amorphous silicon-sulfur (17 at.% Si and 83 at.% S) by HSE06 (remark: a learned potential made the glass) → computed gap without tail states 3.499 eV
a-Zn35.3Sn6Al4.6O54.1 by r2SCAN (remark: a learned potential made the glass) → static dielectric constant 13.184
a-Al2HfO5, point defect V_O, site-to-site average by HSE06 (remark: this method missed its lab check; a learned potential made the glass) → vertical level above valence band (charge +2 to +1) 5.40 eV, vertical level below conduction band (charge +2 to +1) 0.28 eV, vertical level above valence band (charge +1 to +2) 2.32 eV, vertical level below conduction band (charge +1 to +2) 3.38 eV, vertical level above valence band (charge +1 to 0) 5.34 eV, vertical level below conduction band (charge +1 to 0) 0.37 eV
a-SiC5.667 (mass density 2.106 g cm⁻³) by r2SCAN+rVV10 (remark: a learned potential made the glass; this method failed its lab check; its conductivities tend to be low) → Allen-Feldman thermal conductivity at 300 K 1.21 W/(m K), thermal diffusivity at 300 K 0.734 mm²/s